Calculated properties

Compound & Case & Method & Remark & Shortest edge of the pseudocubic cell [Å] & Middle edge of the pseudocubic cell [Å] & Longest edge of the pseudocubic cell [Å] \\
\hline
tetragonal (P42/nmc) ZrO2 with Gd on 6.25% of the cation sites, Ce on 3.12% of the cation sites and compensating vacancies on 1.56% of the O sites & stress-free, one quasi-random Zr29Gd2CeO63 cell & r2SCAN & not checked against measurements & 5.129 & 5.139 & 5.213 \\
antipolar Pbca-Hf$_{0.5}$Zr$_{0.5}$O$_{2}$ with 6.25% of the host cations replaced by silicon & film constrained in plane to the (111) net of the polar phase, biaxially strained by +2%, own lowest-energy orientation, alloy modeled by one Hf$_{15}$Zr$_{15}$Si$_{2}$O$_{64}$ SQS & PBEsol & not checked against measurements & 5.057 & 5.088 & 5.251 \\
antipolar orthorhombic (Pbca) ZrO2 with Y on 6.25% of the cation sites and compensating vacancies on 1.56% of the O sites & clamped to the polar phase's (001) plane at +3% biaxial strain, in its own lowest orientation, one quasi-random Zr30Y2O63 cell & r2SCAN & not checked against measurements & 4.944 & 5.240 & 5.454 \\
Yb-doped antipolar orthorhombic Pbca Hf$_{0.5}$Zr$_{0.5}$O$_{2}$ with 18.8% Yb on the cation sites and 4.69% charge-compensating O vacancies on the O sites & σ = 0, single SQS configuration, Hf$_{13}$Zr$_{13}$Yb$_{6}$O$_{61}$ & r2SCAN+rVV10 & not checked against measurements; a more distorted form of the stress-free antipolar phase is lower & 5.089 & 5.130 & 5.211 \\
antipolar orthorhombic (Pbca) ZrO2 with Sc on 6.25% of the cation sites and compensating vacancies on 1.56% of the O sites & clamped to the polar phase's (111) plane at -3% biaxial strain, in its own lowest orientation, one quasi-random Zr30Sc2O63 cell & r2SCAN & not checked against measurements & 5.004 & 5.054 & 5.203 \\
tetragonal ZrO$_{2}$ in P42/nmc with Ge on 12.5% of cation sites, dopants filling adjacent cation planes in sequence, normal to c of the polar phase & fully relaxed Zr$_{28}$Ge$_{4}$O$_{64}$ supercell & r2SCAN & not checked against measurements & 5.046 & 5.070 & 5.244 \\
tetragonal (P42/nmc) ZrO2 with Cd on 6.25% of the cation sites and compensating vacancies on 3.12% of the O sites & stress-free, one quasi-random Zr30Cd2O62 cell & HSE06 & not checked against measurements; the tetragonal cell is distorted, and is tetragonal only on average & 5.110 & 5.111 & 5.168 \\
Ti-substituted Hf$_{0.5}$Zr$_{0.5}$O$_{2}$ with the tetragonal P42/nmc structure and an Ti cation fraction of 6.25% & film constrained in plane to the (001) net of the polar phase, biaxially strained by -1%, own lowest-energy orientation, alloy modeled by one Hf$_{15}$Zr$_{15}$Ti$_{2}$O$_{64}$ SQS & r2SCAN+rVV10 & not checked against measurements & 4.968 & 5.089 & 5.190 \\
antipolar orthorhombic (Pbca) ZrO2 with Ce on 6.25% of the cation sites & clamped to the polar phase's (001) plane at -3% biaxial strain, in its own lowest orientation, one quasi-random Zr30Ce2O64 cell & r2SCAN & not checked against measurements & 4.946 & 5.146 & 5.335 \\
Gd-doped antipolar orthorhombic Pbca Hf$_{0.5}$Zr$_{0.5}$O$_{2}$ with 6.25% Gd on the cation sites and 1.56% charge-compensating O vacancies on the O sites & σ = 0, single SQS configuration, Hf$_{15}$Zr$_{15}$Gd$_{2}$O$_{63}$ & r2SCAN & not checked against measurements & 5.046 & 5.112 & 5.268 \\
HfO$_{2}$ in the tetragonal P42/nmc structure with Ca replacing 3.12% of the cations, charge-balanced by vacancies on 1.56% of the O sites & film constrained in plane to the (111) net of the polar phase, biaxially strained by -2%, own lowest-energy orientation, alloy modeled by one Hf$_{31}$CaO$_{63}$ SQS & r2SCAN+rVV10 & not checked against measurements; the tetragonal cell is distorted, and is tetragonal only on average & 5.095 & 5.095 & 5.236 \\
ZrO$_{2}$ in the tetragonal P42/nmc structure with Zn replacing 3.12% of the cations, charge-balanced by vacancies on 1.56% of the O sites & σ = 0, single SQS configuration, Zr$_{31}$ZnO$_{63}$ & PBEsol & not checked against measurements & 5.072 & 5.072 & 5.171 \\
HfO$_{2}$, tetragonal, S.G. P42/nmc, cation sites 3.12% La and 3.12% Ta & σ = 0, single SQS configuration, Hf$_{30}$LaTaO$_{64}$ & LDA & not checked against measurements; the tetragonal cell is distorted, and is tetragonal only on average & 5.042 & 5.044 & 5.104 \\
antipolar o-phase of HfO$_{2}$ with space group P 2_1/b 2_1/c 2_1/a (Pbca) & epitaxially strained to the (111) plane of the polar phase at 0% biaxial strain, in its own lowest-energy orientation & r2SCAN+rVV10 & not checked against measurements & 5.001 & 5.047 & 5.224 \\
P21/c-phase HfO$_{2}$ with 6.25% of cation sites La, 3.12% of cation sites Si and 1.56% of O sites vacant to compensate charge & σ = 0, single SQS configuration, Hf$_{29}$La$_{2}$SiO$_{63}$ & PBEsol & not checked against measurements & 5.150 & 5.201 & 5.313 \\
P21/c monoclinic phase of ZrO$_{2}$ with La dopants on 6.25% of cation sites and Ta co-dopants on 6.25% & film constrained in plane to the (001) net of the polar phase, biaxially strained by 0%, own lowest-energy orientation, alloy modeled by one Zr$_{28}$La$_{2}$Ta$_{2}$O$_{64}$ SQS & r2SCAN & not checked against measurements & 5.108 & 5.309 & 5.332 \\